1. hydroxylated (0001) slab of wurtzite ZnO (bridging OH: 5.6 nm⁻²), surface Zn atom (bonded to 4 O; 1.3 Å below the adsorbate-free surface's top heavy atom; one of 2 alike) beside intact adsorbed SiH2Cl2, adsorbed at a surface density of 0.92 × 10¹⁴ per cm²: PBEsol ΔSCF on r2SCAN+rVV10 geometries (remark: its lab check passed, but had no case like this; the slab has an unscreened polarization field; the slab's own field lowers the top's lines by roughly 0.2 eV against the substrate's; its calibration, in a metal, may not carry over; at best metastable, as a reacted form is lower; a bond of the surface opens) Zn 2p3/2 core-level binding energy (CLBE, from the surface's pre-adsorption vacuum level, aligned to one measured peak) 1024.39 eV